Compound  Space group  System  Method  Remark  Result
molybdenum disilicide (MoSi₂)  I4/mmm  isolated 2.27 nm thick (110) slab, 10 atomic layers, 300 K, current along [1-1-1], by projection on atomic spheres  r2SCAN meta-GGA  -  fraction of the ballistic conductance carried by layer 1 from the top (Mo/Si) 29.8 %; fraction of the ballistic conductance carried by layer 2 from the top (Mo/Si) 6.2 %; fraction of the ballistic conductance carried by layer 3 from the top (Mo/Si) 5.3 %; fraction of the ballistic conductance carried by layer 4 from the top (Mo/Si) 4.6 %; fraction of the ballistic conductance carried by layer 5 from the top (Mo/Si) 4.1 %
Pt(MeCp)Me3 adsorbed on fluorinated rutile TiO2(110), with 5.2 terminal F and 5.2 bridging F per nm²  -  coverage 0.87 per nm², intact  rev-vdW-DF2//r2SCAN+rVV10  not checked against measurements; its spin isn't that in which it was relaxed; the gap nearly closes, so it's sensitive to the cell and method; depends on the slab's thickness; the surface is metastable, as it has a lower form  adsorption energy (negative if bound) -0.86 eV